Simulation summary

Crystal  Symmetry  Case  Theory  Remark  Result
reaction Ru(hfac)2(CO)2* → Ru(hfac)(CO)2* + hfac* on Ru(0001)  -  hfac: hexafluoroacetylacetonate  RPBE//rev-vdW-DF2  the saddle is mainly another motion than the bond's breaking; the top lies below the separated reactants or products  energy of the transition state relative to the gas-phase reactant 1.00 eV
reaction Mo(CH2CHCH2)Cp(CO)2* → Mo(CH2CHCH2)(CO)2* + (Cp)* on Mo(321) precovered with 10.8 NH per nm²  -  1.67 nm² cell  harmonic transition-state theory on RPBE//rev-vdW-DF2  the path may rise further; only an estimate, as no saddle converged; may be too fast, as any rise to the separated fragments isn't counted  log10 of the reaction probability per collision from the gas (300 °C, if the layer doesn't block it) -32.1
interstitial H in the GeO2/Ge(111) interface region  -  1.5 Å into the amorphous GeO2 from interface 1, bonded to 1 O at charge +1, bonded to 1 O at charge -1  HISS  one site in one model; the H stays a proton, with its electrons on the stack's own atoms; the same calculation in HSE06 missed its lab check  effective correlation energy U (charge 0) 0.25 eV
alpha-quartz GeO2  P3121  Hf on Ge's site, charge +1, spin 1/2, about C1 symmetry, nucleus: O with 2 Ge at 1.71 to 1.75 Å, 2.83 Å from the atom with the most spin  PBEsol on HSE06 geometries  -  isotropic ¹⁷O hyperfine coupling a 0.24 MHz; axial ¹⁷O hyperfine coupling b (A∥ = a + 2b) -6.73 MHz; quadrupole coupling eQVzz/h of ¹⁷O -7.68 MHz; net spin on the atom (in its Voronoi cell) 0.041 electrons